Simulation summary

Task: estimate the rVV10 result for PN2F5 (P1) (at 3 GPa).
Answer: ρ$_{calc}$ 2.442 g/cm^3, avg. NN distance r$_{NN}$ 1.458 Å, minimum first-shell distance around F 1.560 Å and longest F–neighbour distance in the first coordination sphere 1.606 Å

Q: What does r2SCAN meta-GGA give for Al$_5$N$_2$P$_2$As (Imm2)?
A: The ρ$_{calc}$ is 3.099 g/cm^3, the avg. NN distance r$_{NN}$ is 2.162 Å, the cell length a is 3.630 Å, the b is 3.631 Å, the unit-cell edge length c is 24.37 Å and the first-shell ⟨d⟩ at the Al site is 2.183 Å.

Q: What does DFT (PBEsol) give for MnFe2Pt (I4/mmm) (remark: not the ground state)?
A: The ρ$_{calc}$ is 11.75 g/cm^3, the avg. NN distance r$_{NN}$ is 2.535 Å, the cell length a is 3.585 Å, the unit-cell edge length c is 7.952 Å and the avg. NN distance at the Pt site (12 neighbors) is 2.630 Å.

Q: What does r2SCAN meta-GGA give for V$_4$As$_2$CN (P$\bar{3}$m1)?
A: The ρ$_{calc}$ is 6.731 g/cm^3, the avg. NN distance r$_{NN}$ is 2.175 Å, the cell length a is 3.098 Å, the unit-cell edge length c is 11.27 Å and the avg. NN distance at the As site (12 neighbors) is 2.821 Å.